Computed values

At the PBEsol level, platinum indium germanide (Pt5InGe) (P4/mmm) shows an elastic stiffness c33 of 292.3 GPa, an elastic stiffness c44 of 81.51 GPa, a Poisson's ratio (Voigt–Reuss–Hill average) of 0.349, an aggregate compressional wave velocity VP of 4.295 km s⁻¹, a transverse acoustic velocity vT in polycrystalline form of 2.068 km s⁻¹ and a Debye temperature from elastic wave velocities of 274.1 K. According to PBEsol, the Ti-Co-Ga compound Ti4CoGa3 (P4/mmm) has an elastic stiffness c33 of 205.2 GPa, an elastic stiffness c44 of 69.46 GPa, a Poisson's ratio (Voigt–Reuss–Hill average) of 0.304, an aggregate compressional wave velocity VP of 5.833 km s⁻¹, a transverse acoustic velocity vT in polycrystalline form of 3.098 km s⁻¹ and a Debye temperature from elastic wave velocities of 422.9 K. At the r2SCAN+D3(BJ) level, ZrP2O6H2 (P-3m1) (on the lattice of ZrP2O6F2) shows an elastic stiffness c33 of 7.24 GPa, an elastic stiffness c44 of 8.11 GPa and a Poisson's ratio (Voigt–Reuss–Hill average) of 0.207. At the r²SCAN level, titanium iridium nickel germanide (TiIrNi2Ge2) (P4mm) shows an elastic stiffness c33 of 306.1 GPa, an elastic stiffness c44 of 15.72 GPa, a Poisson's ratio (Voigt–Reuss–Hill average) of 0.416, an aggregate compressional wave velocity VP of 4.830 km s⁻¹, a transverse acoustic velocity vT in polycrystalline form of 1.827 km s⁻¹ and a Debye temperature from elastic wave velocities of 259.1 K. At the HSE06 level, MgO6P2 (P-31m) (same cell size and shape as MgAs2O6) shows an elastic stiffness c33 of 155.1 GPa, an elastic stiffness c44 of 45.23 GPa, a Poisson's ratio (Voigt–Reuss–Hill average) of 0.167, an aggregate compressional wave velocity VP of 7.750 km s⁻¹, a transverse acoustic velocity vT in polycrystalline form of 4.902 km s⁻¹ and a Debye temperature from elastic wave velocities of 746.6 K. According to PBEsol, CP2Sc4 (I4/mmm) has an elastic stiffness c33 of 240.3 GPa, an elastic stiffness c44 of 38.42 GPa, a Poisson's ratio (Voigt–Reuss–Hill average) of 0.267, an aggregate compressional wave velocity VP of 7.274 km s⁻¹, a transverse acoustic velocity vT in polycrystalline form of 4.100 km s⁻¹ and a Debye temperature from elastic wave velocities of 525.4 K. According to r²SCAN, the Y-Pd-Ni-Zn compound Y4PdNi2Zn (R-3m) has an elastic stiffness c33 of 125.7 GPa, an elastic stiffness c44 of 32.26 GPa, a Poisson's ratio (Voigt–Reuss–Hill average) of 0.331, an aggregate compressional wave velocity VP of 4.422 km s⁻¹, a transverse acoustic velocity vT in polycrystalline form of 2.223 km s⁻¹ and a Debye temperature from elastic wave velocities of 270.9 K. At the PBEsol level, Cd2GeSe4 (I-42m) shows an elastic stiffness c33 of 38.82 GPa, an elastic stiffness c44 of 21.08 GPa, a Poisson's ratio (Voigt–Reuss–Hill average) of 0.301, an aggregate compressional wave velocity VP of 2.984 km s⁻¹, a transverse acoustic velocity vT in polycrystalline form of 1.592 km s⁻¹ and a Debye temperature from elastic wave velocities of 175.4 K. According to HSE06, BiCsGeI6 (P312) has an elastic stiffness c33 of 8.48 GPa, an elastic stiffness c44 of 3.38 GPa, a Poisson's ratio (Voigt–Reuss–Hill average) of 0.331, an aggregate compressional wave velocity VP of 1.774 km s⁻¹, a transverse acoustic velocity vT in polycrystalline form of 0.891 km s⁻¹ and a Debye temperature from elastic wave velocities of 79.73 K. According to PBEsol, Mg2SeTe5Zn4 (P3m1) has an elastic stiffness c33 of 87.03 GPa, an elastic stiffness c44 of 13.36 GPa, a Poisson's ratio (Voigt–Reuss–Hill average) of 0.329, an aggregate compressional wave velocity VP of 3.753 km s⁻¹, a transverse acoustic velocity vT in polycrystalline form of 1.893 km s⁻¹ and a Debye temperature from elastic wave velocities of 206.8 K. According to PBEsol, manganese aluminum germanide (MnAl6Ge2) (P-62m) (same cell size and shape as MnAl6Si2) has an elastic stiffness c33 of 151.3 GPa, an elastic stiffness c44 of 64.03 GPa, a Poisson's ratio (Voigt–Reuss–Hill average) of 0.278, an aggregate compressional wave velocity VP of 6.572 km s⁻¹, a transverse acoustic velocity vT in polycrystalline form of 3.644 km s⁻¹ and a Debye temperature from elastic wave velocities of 488.6 K. According to PBEsol, V2NbCu3 (P4/mmm) (on the lattice of V2NbIr3) has an elastic stiffness c33 of 173.7 GPa, an elastic stiffness c44 of 93.74 GPa, a Poisson's ratio (Voigt–Reuss–Hill average) of 0.339, an aggregate compressional wave velocity VP of 4.931 km s⁻¹, a transverse acoustic velocity vT in polycrystalline form of 2.436 km s⁻¹ and a Debye temperature from elastic wave velocities of 336.7 K. According to PBEsol+D3(BJ), potassium aluminum selenide (KAlSe2) (I4/mcm) has an elastic stiffness c33 of 104.2 GPa, an elastic stiffness c44 of 22.38 GPa, a Poisson's ratio (Voigt–Reuss–Hill average) of 0.220, an aggregate compressional wave velocity VP of 4.088 km s⁻¹, a transverse acoustic velocity vT in polycrystalline form of 2.450 km s⁻¹ and a Debye temperature from elastic wave velocities of 279.9 K. According to HSE06, ordered Mg0.4Cd0.6Se (I-4m2) has an elastic stiffness c33 of 61.09 GPa, an elastic stiffness c44 of 24.19 GPa, a Poisson's ratio (Voigt–Reuss–Hill average) of 0.348, an aggregate compressional wave velocity VP of 3.937 km s⁻¹, a transverse acoustic velocity vT in polycrystalline form of 1.903 km s⁻¹ and a Debye temperature from elastic wave velocities of 209.9 K. At the rVV10 level, C4Cl3CoO4Pb (R3) shows an elastic stiffness c33 of 25.81 GPa, an elastic stiffness c44 of 4.39 GPa and a Poisson's ratio (Voigt–Reuss–Hill average) of 0.313. According to r²SCAN, SrZn2Au2Al2 (R-3m) has an elastic stiffness c33 of 81.72 GPa, an elastic stiffness c44 of 7.20 GPa, a Poisson's ratio (Voigt–Reuss–Hill average) of 0.394, an aggregate compressional wave velocity VP of 3.494 km s⁻¹, a transverse acoustic velocity vT in polycrystalline form of 1.459 km s⁻¹ and a Debye temperature from elastic wave velocities of 179.3 K. According to r²SCAN, scandium iron aluminum silicide (Sc2FeAl4Si2) (I4/mmm) has an elastic stiffness c33 of 212.9 GPa, an elastic stiffness c44 of 59.29 GPa, a Poisson's ratio (Voigt–Reuss–Hill average) of 0.247, an aggregate compressional wave velocity VP of 7.449 km s⁻¹, a transverse acoustic velocity vT in polycrystalline form of 4.317 km s⁻¹ and a Debye temperature from elastic wave velocities of 559.8 K. At the HSE06 level, ordered CoGa0.2Al0.8 (P4/mmm) shows an elastic stiffness c33 of 373.0 GPa, an elastic stiffness c44 of 159.8 GPa, a Poisson's ratio (Voigt–Reuss–Hill average) of 0.213, an aggregate compressional wave velocity VP of 7.529 km s⁻¹, a transverse acoustic velocity vT in polycrystalline form of 4.544 km s⁻¹ and a Debye temperature from elastic wave velocities of 669.4 K. At the PBEsol level, SrBa3Au4 (P3m1) (on the lattice of SrCa3Au4) shows an elastic stiffness c33 of 11.32 GPa, an elastic stiffness c44 of 14.60 GPa, a Poisson's ratio (Voigt–Reuss–Hill average) of 0.346, an aggregate compressional wave velocity VP of 2.079 km s⁻¹, a transverse acoustic velocity vT in polycrystalline form of 1.009 km s⁻¹ and a Debye temperature from elastic wave velocities of 110.0 K. According to r²SCAN, lanthanum rhodium indium silicide (LaRhIn4Si2) (P4/mmm) has an elastic stiffness c33 of 124.9 GPa, an elastic stiffness c44 of 43.02 GPa, a Poisson's ratio (Voigt–Reuss–Hill average) of 0.345, an aggregate compressional wave velocity VP of 4.127 km s⁻¹, a transverse acoustic velocity vT in polycrystalline form of 2.008 km s⁻¹ and a Debye temperature from elastic wave velocities of 238.9 K. At the PBEsol level, zirconium palladium antimonide (ZrPd2Sb) (P6_3/mmc) shows an elastic stiffness c33 of 210.6 GPa, an elastic stiffness c44 of 45.91 GPa, a Poisson's ratio (Voigt–Reuss–Hill average) of 0.371, an aggregate compressional wave velocity VP of 4.710 km s⁻¹, a transverse acoustic velocity vT in polycrystalline form of 2.130 km s⁻¹ and a Debye temperature from elastic wave velocities of 271.6 K. At the r²SCAN level, scandium tin phosphide (Sc3SnP2) (P6_3/mmc) shows an elastic stiffness c33 of 158.9 GPa, an elastic stiffness c44 of 67.11 GPa, a Poisson's ratio (Voigt–Reuss–Hill average) of 0.230, an aggregate compressional wave velocity VP of 6.215 km s⁻¹, a transverse acoustic velocity vT in polycrystalline form of 3.680 km s⁻¹ and a Debye temperature from elastic wave velocities of 441.2 K. According to rVV10, Br6GePb2 (R-3m) has an elastic stiffness c33 of 23.88 GPa, an elastic stiffness c44 of 8.41 GPa and a Poisson's ratio (Voigt–Reuss–Hill average) of 0.309. At the r²SCAN level, hafnium zirconium germanide (Hf2ZrGe2) (P4/mbm) shows an elastic stiffness c33 of 206.2 GPa, an elastic stiffness c44 of 102.3 GPa, a Poisson's ratio (Voigt–Reuss–Hill average) of 0.231, an aggregate compressional wave velocity VP of 4.974 km s⁻¹, a transverse acoustic velocity vT in polycrystalline form of 2.941 km s⁻¹ and a Debye temperature from elastic wave velocities of 363.6 K. According to HSE06, ordered Si0.5Ge0.5O2 (I-4) has an elastic stiffness c33 of 71.21 GPa, an elastic stiffness c44 of 23.15 GPa, an aggregate compressional wave velocity VP of 4.615 km s⁻¹, a transverse acoustic velocity vT in polycrystalline form of 3.012 km s⁻¹ and a Debye temperature from elastic wave velocities of 391.6 K. According to r2SCAN+D3(BJ), SSeSi (P-4m2) has an elastic stiffness c33 of 29.13 GPa, an elastic stiffness c44 of 11.35 GPa and a Poisson's ratio (Voigt–Reuss–Hill average) of 0.258. According to r²SCAN, InScN2 (P-3m1) has an elastic stiffness c33 of 243.9 GPa, an elastic stiffness c44 of 106.9 GPa, a Poisson's ratio (Voigt–Reuss–Hill average) of 0.321, an aggregate compressional wave velocity VP of 6.662 km s⁻¹, a transverse acoustic velocity vT in polycrystalline form of 3.421 km s⁻¹ and a Debye temperature from elastic wave velocities of 472.6 K. According to HSE06, the Ca-Zn-Ga compound CaZn2Ga (R-3m) has an elastic stiffness c33 of 54.82 GPa, an elastic stiffness c44 of 19.40 GPa, a Poisson's ratio (Voigt–Reuss–Hill average) of 0.274, an aggregate compressional wave velocity VP of 4.060 km s⁻¹, a transverse acoustic velocity vT in polycrystalline form of 2.265 km s⁻¹ and a Debye temperature from elastic wave velocities of 269.9 K. At the BEEF-vdW level, In3GaP4 (I-42m) shows an elastic stiffness c33 of 92.44 GPa, an elastic stiffness c44 of 45.37 GPa, a Poisson's ratio (Voigt–Reuss–Hill average) of 0.262, an empirically estimated Vickers hardness of 5.238 GPa, an aggregate compressional wave velocity VP of 4.928 km s⁻¹ and a transverse acoustic velocity vT in polycrystalline form of 2.797 km s⁻¹. According to HSE06, ZrGe2 (P6222) has an elastic stiffness c33 of 336.8 GPa, an elastic stiffness c44 of 76.41 GPa, a Poisson's ratio (Voigt–Reuss–Hill average) of 0.190, an aggregate compressional wave velocity VP of 5.900 km s⁻¹, a transverse acoustic velocity vT in polycrystalline form of 3.652 km s⁻¹ and a Debye temperature from elastic wave velocities of 458.1 K. According to PBEsol, Ti4InO3 (P63/mmc) has an elastic stiffness c33 of 273.3 GPa, an elastic stiffness c44 of 119.6 GPa, a Poisson's ratio (Voigt–Reuss–Hill average) of 0.301, an aggregate compressional wave velocity VP of 6.865 km s⁻¹, a transverse acoustic velocity vT in polycrystalline form of 3.663 km s⁻¹ and a Debye temperature from elastic wave velocities of 536.8 K. According to r²SCAN, Pt8Cu (I4/mmm) has an elastic stiffness c33 of 335.5 GPa, an elastic stiffness c44 of 97.58 GPa, a Poisson's ratio (Voigt–Reuss–Hill average) of 0.362, an aggregate compressional wave velocity VP of 4.272 km s⁻¹, a transverse acoustic velocity vT in polycrystalline form of 1.986 km s⁻¹ and a Debye temperature from elastic wave velocities of 270.6 K.